First-principles data

crystal & case & functional & remark & base-10 logarithm of the equilibrium constant at 25 °C & standard Gibbs free energy of reaction at 25 °C [kJ mol⁻¹] \\
\hline
the aqueous equilibrium [Si(OH)4] + C4H6O5 ⇌ [Si(C4H4O5)(OH)2(H2O)] + H2O & ligand, in any protonation state: L-malate & ωB97M-V/SMD//B3LYP-D4 with 12 explicit outer waters & not checked against measurements, and ωB97M-V/SMD's mean absolute error on binding constants is 1.8 log units & -2.2 & 12.6 \\